First-principles data

IrGaYO<sub>6</sub> (space group P-31c, No. 163) by r2SCAN and HSE06 -> highest infrared-active longitudinal optical mode frequency 734 1/cm
Fe<sub>2</sub>PdP<sub>4</sub>O<sub>14</sub> (space group P2<sub>1</sub>/c, No. 14) by r2SCAN+U and HSE06 -> highest infrared-active longitudinal optical mode frequency 1311 1/cm
Ba<sub>4</sub>As<sub>2</sub>O (space group I4mm, No. 107) by r2SCAN and r2SCAN+rVV10 -> highest infrared-active longitudinal optical mode frequency 302 1/cm
CuCaO<sub>2</sub> (space group Cmcm, No. 63) by r2SCAN and HSE06 -> highest infrared-active longitudinal optical mode frequency 697 1/cm
CrAsS (space group P2<sub>1</sub>3, No. 198) by r2SCAN and HSE06 -> highest infrared-active longitudinal optical mode frequency 359 1/cm
zinc tungstate (ZnWO<sub>4</sub>) (space group C2/c, No. 15) by r2SCAN and r2SCAN+rVV10 -> highest infrared-active longitudinal optical mode frequency 933 1/cm
germanium(IV) sulfate (Ge(SO<sub>4</sub>)<sub>2</sub>) (space group R3, No. 146) by r²SCAN -> highest infrared-active longitudinal optical mode frequency 1410 1/cm
ordered Zr<sub>0.5</sub>Ti<sub>0.5</sub>F<sub>3</sub> (space group R-3m, No. 166) by r2SCAN+U and HSE06 -> highest infrared-active longitudinal optical mode frequency 629 1/cm
CrPrTeO₆ (space group #163) by r2SCAN+U and HSE06 -> highest infrared-active longitudinal optical mode frequency 741 1/cm
K<sub>2</sub>Co(CO<sub>3</sub>)<sub>2</sub>·4H<sub>2</sub>O (space group P2<sub>1</sub>/c, No. 14) by r2SCAN+U+rVV10 and HSE06 -> highest infrared-active longitudinal optical mode frequency 3411 1/cm
lithium ammonium monofluorophosphate (NH<sub>4</sub>LiPO<sub>3</sub>F) (space group P2<sub>1</sub>/c, No. 14) by r2SCAN and r2SCAN+rVV10 -> highest infrared-active longitudinal optical mode frequency 3387 1/cm
Rb2PtH6 (space group Fm-3m) by r²SCAN -> highest infrared-active longitudinal optical mode frequency 1794 1/cm